First-principles data

an extra Y atom in amorphous SiO2 with one OH group to six Si, charge +2, mean over cells' lowest sites by r2SCAN (remark: this method missed its lab check; the glass is a bond-switching model) → first-neighbour distance of the Y atom 2.27 Å